Cu2Hg2SF6 in Fd-3m by DFT (r2SCAN) → on-site magnetic moment m_Cu 0.78 Bohr magnetons, on-site magnetic moment m_F 0.08 Bohr magnetons
Ca2LaMg in P4mm by DFT (r2SCAN) → on-site magnetic moment m_La 0.38 Bohr magnetons
Ca2MnO6Ru in P2_1/c by r2SCAN+U → on-site magnetic moment m_Mn 3.18 Bohr magnetons, on-site magnetic moment m_Ru -1.36 Bohr magnetons
LaYInSn in Amm2 by DFT (r2SCAN) → on-site magnetic moment m_La 0.10 Bohr magnetons, on-site magnetic moment m_Y 0.12 Bohr magnetons
CrF6NaZn in P-31c by r2SCAN+U → on-site magnetic moment m_Cr 2.42 Bohr magnetons
Cs2RbNpF8 in I-4m2 by r2SCAN+U → on-site magnetic moment m_Np 1.80 Bohr magnetons
CoCs3F5 in I4/mcm by r2SCAN+U → on-site magnetic moment m_Co 2.51 Bohr magnetons
Fe2RhSi in P4mm by DFT (r2SCAN) → on-site magnetic moment m_Rh 0.30 Bohr magnetons, on-site magnetic moment m_Si -0.06 Bohr magnetons
Cs5O2PdSe in P4/mmm by r2SCAN+rVV10 → on-site magnetic moment m_Pd 0.41 Bohr magnetons, on-site magnetic moment m_O 0.26 Bohr magnetons
AgCl6InNa in P312 by r2SCAN+rVV10 → on-site magnetic moment m_Ag 0.38 Bohr magnetons, on-site magnetic moment m_Cl 0.09 Bohr magnetons
CrCo2Ir in Cmcm by DFT (r2SCAN) → on-site magnetic moment m_Cr -2.68 Bohr magnetons, on-site magnetic moment m_Co 1.76 Bohr magnetons, on-site magnetic moment m_Ir 0.54 Bohr magnetons
C15 Laves phase CeIr2 by DFT (r2SCAN) → on-site magnetic moment m_Ce 0.36 Bohr magnetons, on-site magnetic moment m_Ir -0.03 Bohr magnetons
K3Sc3Te8U in R-3m by r2SCAN+rVV10 → on-site magnetic moment m_U 2.23 Bohr magnetons
Mg6NiCrO8 in P4/mmm by r2SCAN+U → on-site magnetic moment m_Ni 1.49 Bohr magnetons, on-site magnetic moment m_Cr 3.00 Bohr magnetons
Li2EuYF8 in I-4 by DFT (r2SCAN) → on-site magnetic moment m_Eu 5.90 Bohr magnetons
Ba2InO6Pt in Fm-3m by DFT (r2SCAN) → on-site magnetic moment m_Pt 0.32 Bohr magnetons, on-site magnetic moment m_O 0.09 Bohr magnetons
Mn2FeSi in F-43m by DFT (r2SCAN) → on-site magnetic moment m_Fe 1.11 Bohr magnetons
CuNi6S8 in R-3 by DFT (r2SCAN) → on-site magnetic moment m_Ni 0.32 Bohr magnetons
CrFe2Mn in F-43m by DFT (r2SCAN) → on-site magnetic moment m_Cr -2.79 Bohr magnetons, on-site magnetic moment m_Mn 3.19 Bohr magnetons
AlRhRuV in F-43m by DFT (r2SCAN) → on-site magnetic moment m_V 0.94 Bohr magnetons, on-site magnetic moment m_Ru -0.12 Bohr magnetons, on-site magnetic moment m_Rh 0.11 Bohr magnetons
Ba5InZn2 in I4/mcm by DFT (r2SCAN) → on-site magnetic moment m_In -0.10 Bohr magnetons
Al2HfNi9 in P4/mmm by DFT (r2SCAN) → on-site magnetic moment m_Hf -0.04 Bohr magnetons
CdF6Tl2V in Fm-3m by r2SCAN+U → on-site magnetic moment m_V 2.27 Bohr magnetons
C3CuTi4 in P6_3/mmc by DFT (r2SCAN) → on-site magnetic moment m_Cu 0.05 Bohr magnetons